LDA predicts that BaO2 in I41/amd has a theoretical band gap of 0.00 eV.

rev-vdW-DF2 predicts that SnGe6Se3Te4 in R3m (+1.5% biaxial (0001) strain at constant perpendicular cell length) has a theoretical band gap of 0.39 eV.

HSE06 gives SnU in Pm-3m a theoretical band gap of 0.00 eV.

r2SCAN predicts that PbCuF6 in R-3 has a theoretical band gap of 0.00 eV.

HSE06 predicts that Pt3AuSi6 in R-3m has a theoretical band gap of 0.00 eV.

GW (G0W0 from r2SCAN) gives Ta2NiCl12 in P-1 (under uniaxial strain of -3.6% in the [100] direction) a theoretical band gap of 4.08 eV.

PBEsol+DMFT gives Co2Ge in P-62m a theoretical band gap of 0.00 eV. When Co2Ge (hexagonal, P63/mmc) is measured, the band gap is 0 eV (metallic, no gap).

DSH gives CrNaSe2 in P-3m1 (1.5 GPa) a theoretical band gap of 1.89 eV.

HSE06 gives La2S2Te in I4/mmm a theoretical band gap of 1.84 eV.

SCAN0 predicts that Cu4ZnHgGe2S2Se6 in Cm (-1.5% biaxial strain in the (001) plane) has a theoretical band gap of 1.64 eV.

r2SCAN predicts that Ag4CuIn3 in P2/m has a theoretical band gap of 0.00 eV.

r2SCAN gives TiAu2Ga in P4/mmm a theoretical band gap of 0.00 eV.

r2SCAN-L gives Zn3Sb2 in C2/m (biaxially strained by +2.4% in the (010) plane) a theoretical band gap of 0.00 eV.

HSE06 predicts that Sc4PdPt2Ga in R-3m (+1.5% uniaxial strain along [0001], other dimensions held) has a theoretical band gap of 0.00 eV.

HSE06+D3(BJ) gives GaTlSeTe in P-6m2 a theoretical band gap of 0.27 eV.

M06-SX gives Pt2TiS5Se in P3m1 (+2% biaxial (0001) strain at constant perpendicular cell length) a theoretical band gap of 1.05 eV.

r2SCAN predicts that Ga7As6Sb in R3m (biaxially strained by +3% in the (0001) plane) has a theoretical band gap of 0.00 eV.

HSE06 gives GeC in P3m1 (4 GPa) a theoretical band gap of 2.75 eV.

PBEsol+DMFT gives NiTi3S6 in R-3 a theoretical band gap of 0.00 eV. In experiments on Ni0.3333TiS2 (alloy), the band gap is 0 eV (a metal, no gap).

PBEsol predicts that SnY2Te4 in Cm (0.5 GPa) has a theoretical band gap of 0.41 eV.

HSE06 predicts that Cu2CdGeSe2Te2 in Fmm2 has a theoretical band gap of 0.60 eV.

r2SCAN+rVV10 gives Sn3Hf2S4Se6 in P3m1 (+1.5% biaxial (0001) strain at constant perpendicular cell length) a theoretical band gap of 0.85 eV.

HSE06 gives Al5B2P2As5 in R3m (+3% biaxial (0001) strain at constant perpendicular cell length) a theoretical band gap of 0.97 eV.

M05-2X predicts that Sb2Te3 in P-3m1 (under uniaxial strain of +1% in the [1-100] direction) has a theoretical band gap of 2.41 eV. Experimentally, unstrained Sb2Te3 (rhombohedral, R-3m) has a band gap of 0.3 eV.